DFT results

Q: What does HSE06 hybrid DFT give for niobium tetraiodide (NbI₄) [Cmc2₁, #36]?
A: The theoretical least direct gap is 1.07 eV.

Q: What does r2SCAN meta-GGA give for ClCu₂O₂ [P2₁/m, #11]?
A: The theoretical band gap is 0.58 eV.

Q: What does DFT (PBE) give for MnFe2B [Pnma]?
A: The energy of formation is -0.20 eV/atom.

Task: estimate the r2SCAN meta-GGA result for K2V2Br5F [P21].
Answer: net moment 0.00 μB/atom

Q: What does DFT (PBE) give for PbS [I4mm]?
A: The energy of formation is -0.36 eV/atom.
In experiments on PbS (Fm-3m), the formation enthalpy is -100.4 kJ/mol (298 K).

Q: What does DFT (PBE) give for F₄LuTl [R-3m, #166]?
A: The density is 7.30 g/cm³, the energy above competing phases is 9 meV/atom and the cohesive energy is 5.05 eV/atom.

Q: What does DFT (PBE) give for CsNi₂Te₂ [I4/mmm, #139]?
A: The net moment is 0.00 μB/atom.

Q: What does HSE06 hybrid DFT give for Bi₄GeTe₇ [P-3m1, #164]?
A: The theoretical least direct gap is 0.80 eV.
Experiment gives Bi4GeTe7 (P-3m1) a band gap of 0.22 eV (0 K).

Q: What does r2SCAN meta-GGA give for B₂O₆SrTi [P-31c, #163]?
A: The energy of formation is -3.04 eV/atom.

Task: estimate the r²SCAN+rVV10 result for AgF₇Tc [P-1, #2].
Answer: volume 15.0 Å³/atom

Q: What does r2SCAN meta-GGA give for CdCs₂F₆Mn [Fm-3m, #225]?
A: The shear modulus is 31 GPa and the Young's modulus is 81 GPa.

Q: What does r2SCAN meta-GGA give for As₃Mn₄O [Pm, #6]?
A: The density is 5.79 g/cm³, the energy above competing phases is 134 meV/atom, the cohesive energy is 3.72 eV/atom and the states at Fermi level is 0.43 per eV per atom.